DFT results

## L21 Cu2ZnAl
HSE06 results
volume per atom: 13.1 A^3/atom

## LiZrBi (P4/nmm, #129)
PBEsol results
lowest zone-center optical phonon frequency (negative if imaginary): 42.61 cm^-1

## Ti2AuZn (I4/mmm), on the lattice of Ti2PdZn
PBEsol results
mean distance to the closest neighbouring atom: 2.711 Å
mean distance between the gold site and the 12 closest atoms: 2.760 Å

## Li3Ga (Fm-3m)
PBEsol results
lowest zone-center optical phonon frequency (negative if imaginary): 207.1 cm^-1